First-principles data

1. SiH3(NMe2) adsorbed on hydroxylated monoclinic HfO2(-111), with 2.3 terminal OH, 2.3 bridging OH and 2.3 H2O per nm², coverage 0.76 per nm², intact: r2SCAN+rVV10 shortest N_ads–Hf_surf bond distance 2.37 Å, shortest H_ads–Hf_surf bond distance 2.02 Å, shortest Si_ads–O_surf bond distance 1.82 Å, largest Δd(Si-H) on adsorption 0.208 Å, largest Δd(Si-N) on adsorption 0.167 Å, largest Δd(C-N) on adsorption 0.031 Å
2. substitutional nitrogen impurity (N_O) in an amorphous oxide of Ga and Zn in the atomic ratio 5:1, relative to half a molecule each of N2 and O2, electron chemical potential at the CBM, O site originally bonded to Ga at 1.81, 1.87 and 1.96 Å: HSE06 (remark: a learned potential made the glass; not checked against measurements, and a related check on crystals missed; one site in one model) formation energy of the defect in the +1 charge state 6.39 eV, formation energy of the defect in the -1 charge state 3.10 eV
3. antipolar orthorhombic (Pbca) Hf0.5Zr0.5O2 with Gd on 6.25% of the cation sites, Ga on 6.25% of the cation sites and compensating vacancies on 3.12% of the O sites, stress-free, one quasi-random Hf14Zr14Gd2Ga2O62 cell: r2SCAN (remark: not checked against measurements) shortest pseudocubic lattice parameter 5.049 Å, median of the three pseudocubic lattice parameters 5.111 Å, longest pseudocubic lattice parameter 5.248 Å
4. interstitial C at the NiAl(110)/Ru(0001) coincidence interface, most stable site, solute coverage 1 per 0.93 nm², surface-cell ratio 8:15, rotation angle 30°, Ru strain -0.2% and -2.2%: r2SCAN (remark: an idealized interface, with no sites tried inside the Ru) closest C-Ni separation at the solute atom 1.89 Å, closest C-Ru separation at the solute atom 1.93 Å, closest C-Al separation at the solute atom 2.34 Å, Bader charge on the C solute atom -1.14 e, Voronoi atomic volume of segregated C 8.0 Å^3
5. amorphous In-Ga oxide (In:Ga = 3:1), 11 O atoms (those within 4 Å of the defect) at an O vacancy holding one H (charge +1; as H on metal; the missing O was bonded to 2 In and 2 Ga; nearest metals Ga at 2.0 Å, In at 2.1 Å, Ga at 2.3 Å, In at 2.7 Å and Ga at 3.3 Å): r2SCAN (remark: not checked against measurements; a learned potential made the glass; without the cell's charged background, about 0.2 eV higher per unit of positive charge) average initial-state O 1s BE shift vs. the same atoms in the defect-free cell 0.15 eV
6. atomic F adsorbed on TiN(111), with a full layer of F in the places of the next N, coverage of 1.08 nm⁻²: RPBE (remark: an idealized termination; a bond of the surface opens) shortest F_ads–Ti_surf bond distance 2.03 Å
7. interstitial H near the interface of Al2O3 on As-terminated In0.5Ga0.5As(001), d = 1.6 Å into In0.5Ga0.5As from interface #2, lower As-term. In0.5Ga0.5As(001) face/Al2O3, CN = 1 (As) for q = +1, CN = 1 (As) for q = -1: HSE06 (remark: one site in one model; a metastable level; its depth differs with its charge; this method missed its lab check; includes rebonding) mass-weighted structural difference between the equilibrium geometries in charge states 0 and -1 18.1 amu^½ Å
8. Ta2Si (tantalum silicide) (I4/mcm), Si randomly substituted for Ta, 6.2 defects per 100 lattice sites, i.e. 9% of the Ta sublattice: PBEsol density 12.8 g/cm³, volume change relative to the perfect crystal with the same number of lattice sites (uncertainty at least 0.5 percentage points) -1.0 %
9. OH-terminated amorphous SiO2 (4.1 OH nm⁻²), C atom (in C7H9O2Si; bonded to H and 2 C; one of 5 alike) of the adsorbed product of the step O-SiPh(OMe)2* + H2O → O-SiPh(OH)(OMe)* + MeOH (earlier: SiPh(OMe)3 binds at O-H and loses OMe as MeOH), surface coverage 0.69 nm⁻²: HSE06 ΔSCF on r2SCAN+rVV10 geometries (remark: not checked against measurements; one small patch, and a learned potential made the glass; the surface is metastable, as it has a lower form; the product may have lower forms) core-level C 1s binding-energy shift (relative to C bonded to H and 2 C in gaseous SiPh(OMe)3, 1.39 and 1.40 Å from its heavy neighbours) -0.29 eV
10. gas-phase reaction SiEt4 + HF → SiEt3F + C2H6: transition-state theory on r2SCAN-D4//PBE0-D3(BJ) (remark: not checked against measurements; the barrier from the reactants' complex may be much higher) log10 of the rate per molecule in s⁻¹ at a co-reactant partial pressure of 100 Pa and 200 °C -11.4, log10 of the rate per molecule in s⁻¹ at a co-reactant partial pressure of 100 Pa and 300 °C -8.9, log10 of the rate per molecule in s⁻¹ at a co-reactant partial pressure of 100 Pa and 400 °C -7.1
11. the reaction IrCl3* + Al* → IrCl2* + AlCl* on Ir(111): optB88-vdW//rev-vdW-DF2 (remark: the same calculation in rev-vdW-DF2 missed its lab check; a lower minimum lies just before the saddle; the top lies below the separated reactants or products) activation barrier from reactants adsorbed at infinite separation -0.38 eV
12. amorphous In-Ga oxide (In:Ga = 1:1), O atom (bonded to 3 Ga; 2.81 Å from the defect) at interstitial H (charge -1; as a hydroxyl; nearest metals Ga at 2.5 Å, In at 2.7 Å, Ga at 2.8 Å, In at 3.1 Å and Ga at 3.3 Å): HSE06 on r2SCAN geometries (remark: such values missed their lab check; a learned potential made the glass; it may ionize in a larger cell; metals trap two of the electrons, and in HSE06 such forms are almost never as stable as charge +1; includes a lasting rearrangement of the glass) C_Q (e²qQ/h) of ¹⁷O 6.69 MHz